{"compound": "Lu4CS2", "space_group": "Cmmm", "method": "SevenNet-l3i5 (machine-learned potential)", "K_0 [GPa]": 59}
{"compound": "cubic LiHfCu4", "space_group": "F-43m, cubic", "method": "HSE06", "K_0 [GPa]": 109}
{"compound": "hexagonal Sc2Sn", "space_group": "P6_3/mmc, hexagonal", "method": "PBEsol", "K_0 [GPa]": 78}
{"compound": "tetragonal NbWMo2Si8", "space_group": "P4/mmm, tetragonal", "method": "PET-OMat-S (machine-learned potential)", "K_0 [GPa]": 195}
{"compound": "monoclinic Cd3HgSb4As2P2", "space_group": "Cm, monoclinic", "method": "MACE-MPA-0 (machine-learned potential)", "K_0 [GPa]": 20}
{"compound": "trigonal KIrS2", "space_group": "P-3m1, trigonal", "method": "PBEsol", "K_0 [GPa]": 78}
{"compound": "tetragonal La2Y2Ge2O", "space_group": "I4/mmm, tetragonal", "method": "SevenNet-l3i5 (machine-learned potential)", "K_0 [GPa]": 85}
{"compound": "rhombohedral LuInB2O6", "space_group": "R-3, rhombohedral", "method": "PET-OMAD-S (machine-learned potential)", "K_0 [GPa]": 136}